First-principles data

bare Ru(0001), reaction [C6H6N]* + CoCp2 → C5H5* + [C6H6N]Co(C5H5)* (CoCp2 = bis(cyclopentadienyl)cobalt) at a full inhibitor layer of aniline (bound by aniline → C6H6N* + ½ H2; 1.9 per nm²), 1.57 nm² cell by r2SCAN+rVV10 → q_B(reacting Ru, TS) from Bader charge analysis 0.10 e, q_B(reacting N, TS) from Bader charge analysis -1.17 e, q_B(reacting Co, TS) from Bader charge analysis 0.77 e